Calculations on Sb_Te in NpAsTe (P4/nmm) (12.5% Sb doping) with hybrid DFT (HSE06) yield a total magnetic moment per cell of 27.61 μ_B and a maximum spin magnetic moment on a single atom of 3.836 μ_B.
Calculations on Ru3Hf3Ge2Si (P-62m) with HISS yield a N(E) within ~0.4 eV of EF of 0.274 states/eV per atom.
With PET-OMat-S+D3(BJ) (machine-learned potential), we obtain for BeCdSnSiP4 (I-4) an elastic constant C44 of 54.85 GPa, a maximum phonon frequency at Γ (simulation cell) of 527.6 cm-1, an enthalpy of mixing ΔH_mix from the I-4 end members BeCdSn2P4 and BeCdSi2P4 of 29.18 meV per atom, an isotropic Poisson ratio (VRH) of 0.276, a longitudinal sound velocity vl (polycrystalline) of 5.764 km/s and a transverse sound velocity vt of the polycrystalline aggregate of 3.205 km/s.
Calculations on neutral V_As (site 3 of 4) in Zr7As4 (P-1) (44-site supercell, μ_Zr at the Zr-rich limit) with hybrid DFT (HSE06) (remark: doubtful: it includes the strain energy of another functional's geometry) yield an energy of formation of 1.63 eV.
Calculations on MnCu2SiS4 (I-42m) with WC (remark: doubtful: it includes the strain energy of another functional's geometry) yield a heat of formation of -0.49 eV atom⁻¹.
With DFT (r2SCAN), we obtain for AuPd2Hf2 (Cmcm) a lattice parameter a of 14.86 Å, a unit-cell edge length b of 4.930 Å, a c-axis length of 4.881 Å, a calculated density of 14.24 g cm⁻³, a mean nearest-neighbour (NN) spacing of 2.768 Å and a smallest interatomic separation of 2.741 Å.
With PBEsol+DMFT, we obtain for Co2Fe (C2/m) a largest local d moment surviving at long times in the paramagnet of 2.162 μ_B and a largest instantaneous d-shell magnetic moment of 2.535 μ_B.
With DFT-PBEsol, we obtain for MgZnSn2Te4 (Fmm2) a lattice parameter a of 9.156 Å, a unit-cell edge length b of 9.156 Å, a c-axis length of 14.12 Å, a calculated density of 4.698 g cm⁻³, a mean nearest-neighbour (NN) spacing of 2.775 Å and an average distance from Sn to its 4 nearest neighbors of 3.069 Å.